| formula | system | method | remark | core-level Co 2p3/2 binding energy (from the Fermi level, calibrated to one measured line) [eV] |
|---|---|---|---|---|
| clean (0001) surface of cobalt | surface Co atom (bonded to 9 Co, and to Si of the adsorbate; 0.1 Å below the adsorbate-free surface's top heavy atom) beside reacted Si(nPr)Cl3 (split into C3H7ClSi (on Co) and 2 × Cl (on Co)), surface coverage 1.19 nm⁻² | r²SCAN ΔSCF on r²SCAN+rVV10 geometries | its lab check passed, but had no case like this; its calibration, in a metal, may not carry over; other products may be lower; about the mean of a spin-split line | 778.45 |
| bare CoSi2(111), ending in a Si-Co-Si trilayer | surface Co atom (bonded to 7 Si, and to Al of the adsorbate; 0.5 Å below the adsorbate-free surface's top heavy atom) beside reacted AlH3(NMe3) (split into C3H11AlN (on Co and Si) and H (on Co)), coverage 0.91 per nm² | r²SCAN ΔSCF on r²SCAN+rVV10 geometries | its lab check passed, but had no case like this; its calibration, in a metal, may not carry over; other products may be lower | 778.65 |